Computed values

hybrid DFT (HSE06) predicts that HfZrTa2Si2 (I4mm) has a calculated E_gap of 0.00 eV. hybrid DFT (HSE06) predicts that a Hf-for-Lu substitution (Hf_Lu) in Lu4NiGa12 (Im-3m) (substitution level 1/8) has an average DOS within approximately ±0.4 eV of the Fermi level of 0.238 states/eV per atom. DFT (r2SCAN) gives Zr substituting for Ta in TiTa2Mo (Immm) (1 in 18) a ΔE_sub of 0.54 eV. r2SCAN+SOC gives a Ba2Sr3Ca4(001) slab (C2/m) (8.6 Å slab) (remark: doubtful: it includes the strain energy of another functional's geometry) a surface energy per unit area of 0.42 J/m^2. hybrid DFT (HSE06) predicts that a CdZnTe2(010) slab (Pmc2_1) (7.7 Å slab) has a conduction band minimum below the vacuum level of 3.29 eV. DFT (r2SCAN) predicts that a (110) slab of HfAuCuIn (approx. thickness 9 Å, Ag instead of the outermost Cu) has a calculated E_gap of 0.00 eV. r2SCAN+SOC gives a RhPt2Ga2(10-10) slab (P-3m1) (10.7 Å slab) an E_vac − E_F of 4.68 eV. DFT-PBEsol gives the (110) surface of monoclinic HfO2 (P21/c) (3.6 Å film) a surface energy per unit area of 1.20 J/m^2. SOGGA gives a LaRhSi2(001) slab (Cmcm) (8.4 Å slab) an E_vac − E_F of 3.84 eV. DFT-PBEsol predicts that a Ti2GeO6(001) slab (C2/c) (10.1 Å slab) has a calculated E_gap of 2.92 eV. DFT (r2SCAN) predicts that a neutral Ti vacancy (V_Ti) (17-fold site) in Ti5Si3N (P6_3/mcm) (cell size N_atoms = 36) has a maximum change in position of a host atom of 0.098 Å. DFT (r2SCAN) gives V4Pt5Au (P4/mmm) an average DOS within approximately ±0.2 eV of the Fermi level of 0.645 states/eV per atom. HISS gives a C-for-N substitution (C_N) in Ga3AlN3P (R3m) (substitution level 1/12) a calculated occupied-unoccupied gap of 1.251 eV, a net spin magnetization integrated over the cell of 1 μ_B and a largest atomic spin magnetic moment of 0.437 μ_B. PET-OMat-S (machine-learned potential) predicts that a Sc4Co2Au(0001) slab (R-3m) (7.1 Å slab) has a surface energy per unit area of 1.01 J/m^2. DFT (LDA) gives a SrAgBiSe3(010) slab (P2_1/m) (4.2 Å slab) (remark: doubtful: it includes the strain energy of another functional's geometry) a surface energy per unit area of 0.50 J/m^2. SG4 predicts that a Li2YO6I(11-20) slab (R-3) (7.7 Å slab) has an ionization energy of 6.20 eV. r2SCAN+SOC gives a neutral In vacancy (site 4 of 8) in Au5In8Sb2 (Cm) (45-atom cell) (remark: doubtful) an average DOS within approximately ±0.4 eV of the Fermi level of 0.310 states/eV per atom. hybrid DFT (HSE06) gives LiAs (P2_1/c) a calculated width of the largest electronic gap close to E_F of 0.932 eV and a calculated occupied-unoccupied gap of 0.932 eV. WC gives Zr5Ru4Cu (P4/mmm) an average DOS within approximately ±0.2 eV of the Fermi level of 0.490 states/eV per atom. r2SCAN+SOC gives an I-for-Te substitution (I_Te) (site 1 of 5) in MgCd2ZnTe4 (C2) (substitution level 1/16) (remark: doubtful: it includes the strain energy of another functional's geometry) a ΔE_sub of 1.28 eV. r2SCAN+SOC gives Ga substituting for Ir in L10 VIr (P4/mmm) (12.5% Ga) an average DOS within approximately ±0.4 eV of the Fermi level of 0.881 states/eV per atom. MACE-MPA-0 (machine-learned potential) predicts that a TiRu5Si4(110) slab (P4/mmm) (8.3 Å slab) has a surface energy per unit area of 1.86 J/m^2. DFT (LDA) predicts that the (010) surface of Y2NiGe6 (Amm2) (5.9 Å film) has an E_vac − E_F of 4.25 eV. DFT (r2SCAN) gives a neutral Ga vacancy (V_Ga) in MgRh2Ga4 (P4_2/mnm) (cell size N_atoms = 28) an average nearest-neighbor outward relaxation at the defect site of 0.076 Å and a maximum change in position of a host atom of 0.229 Å.